| Formula | Symmetry | lab value | Method | Remark | Formation energy [eV per atom] |
|---|---|---|---|---|---|
| CdTiO3 | Imma, orthorhombic | CdTiO3 (phase not stated): formation enthalpy -1231.8 kJ/mol (298 K) | r2SCAN meta-GGA | doubtful: it includes the strain energy of another functional's geometry | -2.54 |
| BaSrHfGeO6 | F-43m, cubic | - | GGA-PBEsol | - | -2.95 |